{"compound": "magnesium in place of an tungsten atom in amorphous WSi2", "system": "mean value over the sites sampled", "method": "RPBE on r2SCAN geometries", "remark": "not checked against measurements; a learned potential made the glass; sites were chosen for an easy hop of the host's atom", "E_bind to an adjacent W vacancy (> 0 for attraction) [eV]": 0.33}
{"compound": "hexagonal TaB2 (tantalum diboride)", "space_group": "P6/mmm", "system": "interstitial gold diffusion", "method": "r²SCAN", "QTAIM (Bader) net atomic charge of Au at the saddle point [e]": -0.66, "transition-state gold magnetic moment [μB]": 0, "relaxation volume at the saddle point [Å^3]": 32.1, "shortest Au–B separation in the transition-state geometry [Å]": 2.34, "shortest Au–Ta separation in the transition-state geometry [Å]": 2.52}
{"compound": "NiCl2(ads) → NiCl(ads) + Cl(ads) on Ni-terminated δ-Ni2Si(100) (axes b < a < c), H-precovered at 11.5 nm⁻²", "system": "supercell area of 1.05 nm²", "method": "optB88-vdW//rev-vdW-DF2", "remark": "the same calculation in rev-vdW-DF2 missed its lab check on clean surfaces' barriers", "transition-state energy relative to the adsorbed reactant [eV]": 0.31, "energy of the activated complex relative to the reactant in the gas phase [eV]": -2.24, "ΔE_a,app (covered − clean), with gas-phase reference states [eV]": 1.30}
{"compound": "2H-WS2", "space_group": "P63/mmc", "system": "vacancy of W next to interstitial H, 2H polytype, at the measured lattice, charge -1, Cs symmetry, local vibrational mode: the 3rd highest of 3, a bend or wag of H across its bond to S", "method": "GGA-PBEsol", "remark": "the ground state's spin is unsure", "harmonic frequency [cm-1]": 633}
{"compound": "amorphous In-Ga-Zn oxide (In:Ga:Zn = 5:1:3)", "system": "O atom (neighbours Ga at 1.88 Å (which has 4 O), Zn at 2.06 Å (4 O), Zn at 2.12 Å (5 O), In at 2.25 Å (6 O)), defect-free, quenched sample 6", "method": "LAK ΔSCF on r2SCAN geometries", "remark": "not checked against measurements; a learned potential made the glass", "O 1s core-level shift (CLS) from the mean O binding energy in the pristine film [eV]": 0.34}
{"compound": "cubic yttrium oxide", "system": "chlorine-for-oxygen substitution, charge -1, spin 1, about C1 symmetry, nucleus: Y with 6 O at 2.23 to 2.37 Å, 3.53 Å from the atom with the most spin, mean of 2 alike", "method": "DD-PBE0 on HSE06 geometries", "integrated spin magnetization in the atom's Voronoi volume [electrons]": 0.141}
{"compound": "reaction CO* → C* + O* on Al/Co-terminated CoAl(110) precovered with 6.6 O per nm²", "system": "supercell area of 0.91 nm²", "method": "rev-vdW-DF2", "remark": "not checked against measurements; the program warned about an electronic state", "surface reaction energy ΔE, each adsorbate in its own cell [eV]": 0.04}
{"compound": "rutile tin dioxide", "space_group": "P42/mnm", "system": "sulfur-for-oxygen substitution, charge +1, spin 1/2, about C2v symmetry, nucleus: Sn with 5 O at 1.96 to 2.10 Å and 1 S at 2.40 Å, 2.4 Å from the atom with the most spin, mean of 2 alike", "method": "HSE", "remark": "this charge is never the stable one; the isotropic part lacks core polarization", "smallest-magnitude ¹¹⁹Sn A-tensor principal component [MHz]": 122, "intermediate-magnitude principal component of the tin-119 hyperfine interaction [MHz]": 129, "principal ¹¹⁹Sn hyperfine coupling constant of largest magnitude [MHz]": 142}
{"compound": "monoclinic HfO2", "space_group": "P21/c", "system": "W on Hf's site next to a vacancy of O, on the O site with 4 Hf neighbours at a mean 2.20 Å, net spin 2 μB at charge +2 and 1 μB at charge +1, in a metastable form at charge +2", "method": "DD-r2SCAN", "remark": "the host also self-traps holes; such values missed their lab check", "PL FWHM (0 K, hole capture, initial charge +1) [eV]": 0.48}
{"compound": "gaseous [GaI3]2", "system": "name: gallium triiodide dimer", "method": "G0W0@ωB97X-D3(BJ)//ωB97X-D3(BJ)", "remark": "not checked against measurements", "BE of occupied level 8 (levels counted from the highest, degeneracies grouped) [eV]": 11.1, "BE of occupied level 9 (levels counted from the highest, degeneracies grouped) [eV]": 11.4, "BE of occupied level 10 (levels counted from the highest, degeneracies grouped) [eV]": 12.2, "BE of occupied level 11 (levels counted from the highest, degeneracies grouped) [eV]": 12.2, "BE of occupied level 12 (levels counted from the highest, degeneracies grouped) [eV]": 15.0, "BE of occupied level 13 (levels counted from the highest, degeneracies grouped) [eV]": 21.0}
{"compound": "β-ZrF4(100) with one added ZrF4 unit", "system": "reaction Zr(THF)2* + 4 F* → ZrF4(THF)2(g) at the added Zr atom (originally bonded to 6 F), 1.54 nm² cell", "method": "HSE06-D3(BJ)//r2SCAN+rVV10", "remark": "not checked against measurements; a state may be metastable", "desorption energy (E_des) of the etch product [eV]": 2.68}
{"compound": "a-InGaZnO4 with 6.9 surface OH sites per nm²", "system": "band of the Hf-O stretch of O bonded to Hf and two Zn (mixed with the symmetric Zn-O stretch of O bonded to Hf and two Zn; one mode per cell) at the reacting site before the step O-HfCl3* + H2O → O-HfCl2(OH)* + HCl (earlier: HfCl4 binds at O-H and loses Cl as HCl), 1.2 nm² surface cell", "method": "GGA-PBEsol", "remark": "such values missed their lab check in r2SCAN+rVV10; one small patch, and a learned potential made the glass; other bonds also changed, which the equation doesn't show", "harmonic vibrational frequency [cm-1]": 689}